Computed values

| Compound | Symmetry | Case | Functional | Remark | Result |
|---|---|---|---|---|---|
| a single Ni adatom on bare InP(110) | - | including any reaction with the surface | HSE06+D3(BJ)//r2SCAN+rVV10 | the same calculation in r2SCAN+rVV10 missed its lab check; an atom lies within the surface; it reacts with the surface, and a lower structure may well be missing | binding energy relative to the free atom (positive = bound) 2.84 eV |
| HfO2 | Pca21 | interstitial Pd | G₀W₀@r2SCAN + r2SCAN relaxation energies | a lower state may be missing; less sure for a partly filled d or f shell; an unsure finite-size correction; the host's gap may be too narrow; not converged with the cell's size; not checked against measurements | (4+/2+) charge transition level above the VBM 1.16 eV |